First-principles data

Compound, Symmetry, Functional, Remark, Magnetic moment [μB/atom]
CrInNi₆, P4/mmm, DFT (r2SCAN), the magnetic order is undecided, 0.17
Ca₂P₂Se₆, R3̄, r²SCAN+rVV10, -, 0.00
RhTe6I3, R-3c, HSE06+D3, -, 0.00
C₂Cl₅Pu₄, Immm, DFT (r2SCAN), -, 0.99
In₄Mg₂Ti, Cmmm, DFT (PBEsol), -, 0.00
Be₂NbZr, Amm2, DFT (r2SCAN), -, 0.00
Pb3GeO5, P21, hybrid DFT (HSE06), -, 0.00
Sc₅Se₅Si, C2/m, DFT (r2SCAN), -, 0.00
SrCu4Ag, Cmmm, DFT (r2SCAN), -, 0.00
NaNd₃Te₄, P6₃/mmc, r²SCAN+rVV10, 4f moments left out, 0.00
Li₄Ni₃O₁₆Ti₅, P2/m, r²SCAN+U, -, 0.14
TiV₂, I4/mmm, DFT (PBEsol), -, 0.00
Cs₂HgSe₂, I4/mmm, HSEsol, -, 0.00
Cd4BeS5, I-4, r²SCAN+rVV10, -, 0.00
Hf₂IrTc, Fm3̄m, DFT (r2SCAN), -, 0.00
Cu2HgO4, C2/m, DFT (r2SCAN), -, 0.00
NiO₆Si₂Zn, C2/c, DFT (r2SCAN), -, 0.00
Cd₂GaLiS₄, I4̄2m, DFT (r2SCAN), -, 0.00
Ba₃CaGe₃, Cmcm, DFT (r2SCAN), -, 0.00
AgCo₄GaSe₈, F4̄3m, DFT (r2SCAN), -, 0.00
CdMg₅S₆, P31m, DFT (r2SCAN), -, 0.00
Ba3GeO5, I4/mcm, DFT (r2SCAN), -, 0.00
AsPSiZn, Cc, r²SCAN+rVV10, -, 0.00
As₂Ga₂Rb₃, Immm, vdW-DF-cx, -, 0.00